Calculated properties

LAK on r2SCAN geometries gives an O vacancy (charge +1; the missing O was bonded to 2 In and 1 Ga; nearest metals In at 1.7 Å, Ga at 1.9 Å, In at 2.3 Å, Ga at 3.7 Å and Ga at 3.7 Å) in amorphous form of InGaZnO4 (remark: not checked against measurements; a learned potential made the glass; this form is never the stable one in HSE06) a second-moment width √M_2 of the full In, Ga and H ESR hyperfine envelope of 102.5 mT, an overall ESR hyperfine broadening from In, Ga and H nuclei (standard deviation σ, single dominant nucleus excluded) of 33.0 mT and a participation ratio P of the spin distribution (~170-atom cell, whole cell = 1) of 0.066.